formula; symmetry; method; lattice parameter along the a axis [angstrom]; cell parameter along the c axis [angstrom]; ρ [g/cc]; nearest-neighbor distance averaged over all atoms [angstrom]; shortest Se–neighbor distance in the first coordination shell [angstrom]; maximum distance from Se to its first-shell neighbors [angstrom]
trigonal MoSe8Sn2W; P3m1; rev-vdW-DF2; 3.526; 25.41; 6.977; 2.660; 2.592; 2.747